First-principles data

rev-vdW-DF2 gives CH3C(O)2CC(C)O* dissociation into CH3C(O)O* and CC(C)O* on Mo(110) a C-C distance in the transition state (breaking bond) of 2.08 Å, a magnitude of the transition state's imaginary frequency (rigid slab) of 396 cm-1, a net Bader charge on the adsorbate in the transition state of -3.03 e and a zero-point correction to the forward barrier of -0.05 eV.
HSE06 gives N on O's site in amorphous In-Ga-Zn oxide (In:Ga:Zn = 1:4:1) (at an O site originally bonded to Ga at 1.88 Å, Ga at 1.89 Å, Ga at 2.00 Å) (remark: a learned potential made the glass; not checked against measurements, and a related check on crystals missed; one site in one model; may include the glass's own relaxation; includes a lasting rearrangement of the glass) a transition level above valence band (+1/-1) of 1.54 eV.
ωB97M-V//ωB97X-D3(BJ) gives the product complex of the gas-phase abstraction MoCl4 + CH3 → MoCl3 + CH3Cl (quartet) (remark: not checked against measurements) an enthalpy at 298 K relative to the separated reactants of -62.1 kJ/mol.
HSE06 on r²SCAN geometries predicts that an In atom (neighbours O at 2.07, 2.10, 2.13, 2.17, 2.19 and 2.37 Å; nearest metal Ga at 3.09 Å; 5.01 Å from the defect) at an O vacancy (charge +1; the missing O was bonded to 3 In and 1 Ga; nearest metals In at 2.1 Å, In at 2.1 Å, Ga at 2.4 Å, In at 2.6 Å and In at 3.6 Å) in amorphous In-Ga oxide (In:Ga = 3:1) (remark: a learned potential made the glass; it may ionize in a larger cell; this form is never the stable one in HSE06) has a net s spin on the atom (in its PAW sphere) of 0.004 electrons, a net p spin on the atom (in its PAW sphere) of 0.003 electrons and a net d spin on the atom (in its PAW sphere) of 0.001 electrons.